DFT results

BiBr$_{2}$F [Immm] was studied in HSE06 hybrid DFT, where its calculated band-gap energy equals 3.50 eV.